compound & system & method & remark & E − E$_{FM}$ (FM-initialized reference) [meV per Mn atom] \\
\hline
Ni2In-type SnMn$_{2}$ & without spin polarization & vdW-DF-C09 & doubtful: it includes the strain energy of another functional's geometry & 444.5 \\